Within HSE, CrNa2CsO4 (space group I-42m) is found to have a calculated band gap of 2.53 eV.
Al4Cu9 (space group P-43m) was studied in r²SCAN, where its calculated band gap equals 0.00 eV. When Al4Cu9 (γ2, body-centred cubic) is measured, the band gap is 0 eV (metallic, no gap).